DFT results

Calculations on Ti3AlN (Pm-3m) (+0.75% biaxial strain in the (001) plane) with r²SCAN yield an E(ε) − E(0) of 0.442 meV per atom and a mean biaxial stress (tension positive) of 0.643 GPa.

With MACE-MPA-0 (machine-learned potential), we obtain for CdHgSSe (P3m1) (+0.8% uniaxial strain along [0001]) an E(ε) − E(0) of 0.349 meV per atom and a uniaxial stress (tension positive) of 0.493 GPa.